Computed values

With transition-state theory on HSE06-D3(BJ)//r2SCAN+rVV10, we obtain for the reaction O-H* + MoOCl4 → O-MoOCl3* + HCl at a full inhibitor layer of acetylacetone (enol) (bound by Hacac + OH* → C5H7O2* + H2O; 3.6 per nm²) on amorphous Al2O3 film surface with an areal OH density of 7.2/nm² (10 Pa gas pressure, 1.11 nm² cell) (remark: not checked against measurements; from a constrained structure, not a true saddle; one patch of a glass that a learned potential made; the adsorbed precursor is ionized, so this holds only at about one per cell; the slab has a lower form; with estimated vibrations) an activation energy of the reaction from the adsorbed state, from the local Arrhenius slope at 400 °C of 2.06 eV and a log10 k_fwd (k_fwd in s⁻¹, adsorbed reactant) at 400 °C of -3.2.

Calculations on the reaction O-H* + Hf(MeCp)2Me2 → O-Hf(MeCp)Me2* + MeCpH (Hf(MeCp)2Me2 = dimethylbis(methylcyclopentadienyl)hafnium) at a full inhibitor layer of bis(dimethylamino)dimethylsilane (bound by SiMe2(NMe2)2 + H* → SiC4H12N* + C2H7N; 1.7 per nm²), less one molecule per cell, on amorphous HfO2 film surface with an areal OH density of 6.7/nm² (A = 1.19 nm² per cell) with r2SCAN+rVV10 (remark: not checked against measurements; an unconfirmed saddle; one patch of a glass that a learned potential made) yield a transition-state energy relative to the separated reactants of 1.14 eV, an energy barrier with respect to the adsorbed state of 2.45 eV and a TS energy on the inhibited surface relative to that on the uninhibited surface, each at its best site of 1.19 eV.

Calculations on substitutional Cd solute on the Re site at the (0001) deformation fault (I2) in Re (P63/mmc, No. 194) with DFT (r2SCAN) (remark: not checked against measurements; the reference site may not be converged) yield an E_seg at the site nearest the fault plane, negative for binding of -0.025 eV and an E_seg at the most stable site near the fault, negative for binding of -0.054 eV.

With hybrid DFT (HSE06), we obtain for interstitial Si in 4H-SiC (P63mc) (4H polytype, charge -1, spin 1/2, about C1 symmetry, nucleus: Si with 4 C at 1.82 to 1.91 Å and 1 Si at 2.48 Å, 2.48 Å from the atom with the most spin) (remark: this charge is never the stable one; the isotropic part lacks core polarization) a ²⁹Si isotropic hyperfine coupling constant of -20.8 MHz and a silicon-29 dipolar hyperfine coupling constant (A∥ − A_iso)/2 of -0.25 MHz.